Simulation summary

compound, system, functional, remark, segregation energy from a substitutional site in bulk TiSi2 (negative if bound) [eV]
Cl_Si at the (113) twin boundary in C54 TiSi2, "occupying the Si site 2.1 Å away from the GB plane, solute areal density 1/(0.72 nm²), shortest axis a, longest axis c", DFT-r2SCAN, not checked against measurements, -0.48